Simulation summary

At the DFT (r2SCAN) level, the Ru (10-13)[1-210] STGB (hcp) (pulled along its normal at 0 K with the lateral lattice held, 44-site bicrystal 2.7 Å across at its narrowest with boundaries 13 Å apart, 450 eV cutoff, strain counted from the clean bicrystal's length) shows a most-elongated Ru-Ru bond distance at the stress peak of 3.06 angstrom, a largest empty-sphere radius at the maximum stress, measured to nuclear centres of 2.1 angstrom and a maximum interatomic lateral slip at the point of maximum stress of 0.1 angstrom.